Compound, Symmetry, System, Theory, Computed smallest direct gap [eV], Median energy of the optical transitions [eV]
Pb3GeSe4, I4/mmm, on the lattice of Pb3SnSe4, GW (G0W0 from r²SCAN), 0.824, 2.945